Simulation summary

Crystal	Symmetry	System	Method	Remark	Result
GePd3	Pm-3m	-	GGA-PBE	doubtful	density of states within about 0.2 eV of the Fermi level 0.278 states/eV per atom
Ge2W	I4/mmm	-	PET-MAD-S 1.6 (machine-learned potential)	-	volume 15.0 Å³ per atom
Al2GaInSe6	R3	-	DFT-LDA	-	volume 21.3 Å³ per atom
CuPb2Zr	P4/nmm	(001) in-plane biaxial strain of +3.6%	EAM (force field)	doubtful: it relaxed to a cell whose proportions differ from the given one's by over 8%	volume 25.2 Å³ per atom